r²SCAN predicts that V3PtC (Pm-3m) has an ε′(633 nm) of -0.04 and an imaginary part of the dielectric function at 633 nm of 26.

r2SCAN+U predicts that CrV(PO<sub>4</sub>)<sub>2</sub>F<sub>2</sub> (P-1) has an opposite-spin valence band edge below the VBM of 1.03 eV and a conduction band edge splitting ΔE<sub>c</sub> between spin channels of 0.15 eV.

r²SCAN gives Ta<sub>4</sub>FeB (P4/mcc) a magnitude of C<sub>Q</sub>(B) of 1.18 MHz and a highest pure quadrupole resonance frequency of boron of 0.590 MHz.

HSE06 predicts that Nb3Se4S2 (P3m1) has a largest unsigned sphere-projected magnetic moment among niobium sites of 0.59 Bohr magnetons.

r2SCAN+rVV10 predicts that KBiGeS<sub>4</sub> (P2<sub>1</sub>/c) has an elastic constant C<sub>46</sub> of -0.3 GPa.

r²SCAN predicts that Ti2Ru3Ga (P-3m1) has an ε′(633 nm) of 26 and an imaginary part of the dielectric function at 633 nm of 29.

r²SCAN predicts that Ca<sub>2</sub>Pd<sub>4</sub>GaSn<sub>3</sub> (P-4m2) has a R at λ = 450 nm of 50 %, a R at λ = 550 nm of 71 %, a R at λ = 633 nm of 75 % and a R at λ = 650 nm of 75 %.

r2SCAN+rVV10 gives AgGa<sub>5</sub>Se<sub>8</sub> (P-42m) an enthalpy of formation of -0.64 eV/atom.

r²SCAN gives LiNbO3-type ZnGeO<sub>3</sub> a pressure coefficient of the band gap dE_g/dP of 51.2 meV/GPa, a computed ∂E<sub>g</sub>/∂(ln V) of -11.4 eV, a computed volume deformation potential of the minimum direct band gap of -11.4 eV and a bulk modulus B of 223 GPa.

r²SCAN predicts that HfZrCSe (P-6m2) has a computed energy gap including spin-orbit interaction of 0.00 eV.

r²SCAN predicts that CoNiAs4 (P2/m) has an elastic constant C<sub>46</sub> of 2.0 GPa.

r2SCAN+rVV10 predicts that CuH<sub>8</sub>C<sub>10</sub>O<sub>4</sub>F<sub>6</sub> (P-1) has a 2p orbital population per O atom (occupied states) of 4.7, a VBM-referenced center of mass of the occupied O 2p partial DOS of -4.50 eV, a 2p orbital population per F atom (occupied states) of 5.1 and a VBM-referenced center of mass of the occupied F 2p partial DOS of -6.37 eV.

r2SCAN+rVV10 predicts that C<sub>13</sub>H<sub>13</sub>BrN<sub>2</sub>O<sub>5</sub> (P2<sub>1</sub>) has an energy above hull (E<sub>hull</sub>) of 341 meV per atom, a cohesive energy per atom of 4.82 eV/atom and a mass per unit volume of 1.78 g/cm3.

r²SCAN gives Mg2PdGa8 (P4/mmm) a spectral extent of optical hyperbolicity of 0.00 eV and a ⟨ε<sub>2</sub>^inter⟩ (800–2500 nm) of 77.

r2SCAN+rVV10 gives Tl<sub>3</sub>ErBi<sub>2</sub>S<sub>6</sub> (C2/m) a shortest Er–S distance of 2.73 angstrom, a shortest Bi–S distance of 2.82 angstrom and a shortest Tl–S distance of 3.16 angstrom.

r2SCAN+U gives NaNi<sub>3</sub>O<sub>6</sub> (C2/m) an average Na Bader charge of 0.90 e, an average Ni Bader charge of 1.51 e and an average O Bader charge of -0.91 e.

r²SCAN gives YPt<sub>3</sub>As (I4mm) a R at λ = 450 nm of 52 %, a R at λ = 550 nm of 45 %, a R at λ = 633 nm of 55 % and a R at λ = 650 nm of 58 %.

r2SCAN+rVV10 predicts that SrGa2UCl8 (P2/m) has a U-projected spin moment magnitude from a calculation with spin-orbit coupling of 1.76 Bohr magnetons and a total spin mag. moment incl. SO coupling of 1.90 μB per formula unit.

r2SCAN+rVV10 gives K<sub>2</sub>Ti(OH)<sub>6</sub> (R-3) a bulk modulus B of 28 GPa.

r²SCAN gives CaCr<sub>4</sub>C<sub>4</sub> (I4/m) a ⟨ε<sub>2</sub>^inter⟩ (800–2500 nm) of 31.

r2SCAN+rVV10 gives Y<sub>2</sub>InSe (Cmcm) a V<sub>zz</sub>(In) of -8.34 ×10²¹ V/m², a (V<sub>xx</sub> − V<sub>yy</sub>)/V<sub>zz</sub> at the In site of 0.49, a magnitude of C<sub>Q</sub>(In) of 156 MHz, a highest pure quadrupole resonance frequency of indium of 25.4 MHz, a V<sub>zz</sub>(Se) of -7.12 ×10²¹ V/m² and a (V<sub>xx</sub> − V<sub>yy</sub>)/V<sub>zz</sub> at the Se site of 0.15.

r2SCAN+rVV10 gives C<sub>3</sub>H<sub>14</sub>N<sub>2</sub>O<sub>11</sub>S<sub>2</sub>U (P2/c) a computed electronic band gap of 2.62 eV.

HSE06 gives CaTiSiO5 (C2/c) a computed smallest valence-to-conduction band separation at the same k-point of 4.78 eV and a computed energy gap including spin-orbit interaction of 4.69 eV.

r²SCAN predicts that La3Rh4Si4 (Immm) has an enthalpy of formation of -1.08 eV/atom.